DFT results

With DFT (HSE06), we obtain for monoclinic VCa$_2$O$_3$ in C2/m (start: HSE06) a HSE06 starting-point band gap for G0W0 of 3.50 eV.
With r2SCAN meta-GGA, we obtain for tetragonal W$_4$TaSi$_{10}$ in I4/mmm a total magnetic moment per atom of 0.0 μB/atom.
Calculations on rhombohedral Mn$_3$GeO$_6$ in R3 with r2SCAN+U yield an average volume per atom of 10 Å³/atom.
With HSE06 hybrid DFT, we obtain for alpha-trimagnesium diantimonide a computed direct gap E$_g$^dir of 1.78 eV.
With r2SCAN meta-GGA, we obtain for Ba2ZnWO6 in Fm-3m a G-modulus of 62 GPa and a Young's modulus of 163 GPa.
With r2SCAN meta-GGA, we obtain for cubic Zr$_3$YN$_4$ in Pm$\bar{3}$m a G-modulus of 160 GPa and a Young's modulus of 393 GPa.
With r2SCAN with spin-orbit coupling in second variation, we obtain for hexagonal AlFe$_3$Zr$_2$ in P6$_3$/mmc a r2SCAN m$_{orb}$ at the site with the largest local moment of 0.043 μB.
With r2SCAN meta-GGA, we obtain for cubic MgNaAs in F$\bar{4}$3m a theoretical density of 2.96 g/cm^3, an energy relative to competing phases of 83 meV/atom and an E$_{coh}$ of 2.59 eV atom⁻¹.
With r2SCAN meta-GGA, we obtain for the (110) facet of cubic RhCrTi$_2$ in Fm$\bar{3}$m a WF of 4.5 eV.
Calculations on monoclinic tetraphosphorus nonasulfide in P2$_1$/c with diffusion Monte Carlo on cohesion (with LDA's fixed nodes, against r2SCAN+rVV10) yield a diffusion Monte Carlo correction to the cohesive energy of -0.17 eV atom⁻¹.
Calculations on triclinic Nb$_2$Cu$_3$O$_8$ in P$\bar{1}$ with r2SCAN meta-GGA yield an average volume per atom of 12 Å³/atom.
Calculations on Hf3Cu4Si2 in P-62m with r2SCAN meta-GGA yield an average volume per atom of 15 Å³/atom.
With r2SCAN meta-GGA, we obtain for zinc-blende magnesium selenide an average volume per atom of 26 Å³/atom.
Calculations on trigonal Zn$_5$TeSe$_4$ in P3m1 with r2SCAN+rVV10 yield a G-modulus of 28 GPa and a Young's modulus of 73.1 GPa.
With r2SCAN meta-GGA, we obtain for the (111) facet of monoclinic Cu$_2$RbS$_3$ in C2/m a specific surface energy of 0.1 J/m².
With r2SCAN+U+rVV10, we obtain for triclinic Mg$_5$O$_{10}$As$_2$ in P$\bar{1}$ (spin-paired calculation) a compression modulus of 53 GPa.
Calculations on L1₁-ordered CuPt with r2SCAN meta-GGA yield an enthalpy of formation of -0.2 eV atom⁻¹.
Calculations on orthorhombic ZnCd$_2$S$_3$ in Imm2 with the RPA on formation and cohesion (on r2SCAN's orbitals) yield a RPA formation energy of -0.86 eV atom⁻¹ and a RPA cohesive energy of 2.75 eV atom⁻¹.
Calculations on cubic scandium orthoaluminate in Pm$\bar{3}$m with HSE06 hybrid DFT yield a computed band-gap energy of 2.9 eV.
Calculations on tetragonal WV$_2$O$_6$ in P4$_2$/mnm with r2SCAN+U yield a G-modulus of 100 GPa and a Young's modulus of 261 GPa.
With r2SCAN meta-GGA, we obtain for La4Zn2O in I4/mmm a total magnetic moment per atom of 0.0 μB/atom.
With HSE06 hybrid DFT, we obtain for triclinic SnIn$_5$Sb$_3$Te in P1 a computed band-gap energy of 0.3 eV.
With PBEsol+DMFT at 600 K with a fixed double counting, paramagnetic, we obtain for trigonal Mn$_7$Ti$_5$ in P$\bar{3}$m1 an energy gap from paramagnetic DMFT of 0.0 eV, a DMFT quasiparticle mass enhancement m*/m$_b$ of 1.80, a DMFT Sommerfeld coefficient per mole of formula units of 85.1 mJ/(mol K²), a maximum instantaneous local moment along a single axis (DMFT) of 2.27 μB and a long-time μ$_{loc}$ (DMFT) of 0.86 μB.
Calculations on rhombohedral FeCuO$_3$ in R$\bar{3}$ with r2SCAN meta-GGA yield an average volume per atom of 10 Å³/atom.
With r2SCAN+U, we obtain for orthorhombic vanadium(II) oxide in Pmmn an enthalpy of formation of -2.1 eV atom⁻¹. As measured, VO (face-centred cubic, Fm-3m) has a formation enthalpy of -431.8 kJ/mol (298 K).
Calculations on chalcopyrite CuInS2 in I-42d with r2SCAN+rVV10 yield a G-modulus of 26 GPa and a Young's modulus of 71 GPa.
Calculations on monoclinic ZnPtLa$_2$ in P2$_1$/m with the RPA on formation and cohesion (on r2SCAN's orbitals) yield a RPA formation energy of -0.683 eV atom⁻¹.
With r2SCAN meta-GGA, we obtain for the (111) facet of orthorhombic Mo$_2$V$_3$B$_6$ in Cmmm a specific surface energy of 2.9 J/m².
With r2SCAN meta-GGA, we obtain for the (010) facet of orthorhombic Cr$_2$Zr in Cmcm a specific surface energy of 2.0 J/m².
Calculations on NiRhF6 in R-3 with r2SCAN+U yield an enthalpy of formation of -2.0 eV atom⁻¹.
Calculations on the (10$\bar{1}$0) facet of hexagonal Cu$_9$Mn$_3$Sc$_2$As$_7$ in P$\bar{6}$ with r2SCAN meta-GGA yield a specific surface energy of 0.9 J/m².
With r2SCAN meta-GGA, we obtain for tetragonal Pb$_8$Te in I4/mmm an average volume per atom of 31 Å³/atom.